{"compound": "Y2TiNbSi2", "space_group": "P-4m2", "method": "r2SCAN", "zz component of the Y electric-field-gradient tensor in its principal axis system [×10²¹ V/m²]": -3.31, "η of the EFG at Y": 0.03, "zz component of the Ti electric-field-gradient tensor in its principal axis system [×10²¹ V/m²]": 1.28, "η of the EFG at Ti": 0.00, "unsigned quadrupole coupling constant (QCC) of Ti [MHz]": 7.66, "Ti NQR frequency ν_NQR (highest line) [MHz]": 1.64}
{"compound": "Fe5Pt6Al", "space_group": "Cmmm", "method": "r2SCAN", "zz component of the Al electric-field-gradient tensor in its principal axis system [×10²¹ V/m²]": 1.09, "η of the EFG at Al": 0.04, "unsigned quadrupole coupling constant (QCC) of Al [MHz]": 3.86, "Al NQR frequency ν_NQR (highest line) [MHz]": 1.16}
{"compound": "Sc2CrSbO8", "space_group": "Cmmm", "method": "r2SCAN+U", "zz component of the Sc electric-field-gradient tensor in its principal axis system [×10²¹ V/m²]": -0.30, "η of the EFG at Sc": 0.86, "unsigned quadrupole coupling constant (QCC) of Sc [MHz]": 1.60, "Sc NQR frequency ν_NQR (highest line) [MHz]": 0.315, "zz component of the Cr electric-field-gradient tensor in its principal axis system [×10²¹ V/m²]": -1.22, "η of the EFG at Cr": 0.87}
{"compound": "ScHf5P6", "space_group": "C2/m", "method": "r2SCAN", "zz component of the Sc electric-field-gradient tensor in its principal axis system [×10²¹ V/m²]": -0.14, "η of the EFG at Sc": 0.14, "unsigned quadrupole coupling constant (QCC) of Sc [MHz]": 0.752, "Sc NQR frequency ν_NQR (highest line) [MHz]": 0.161}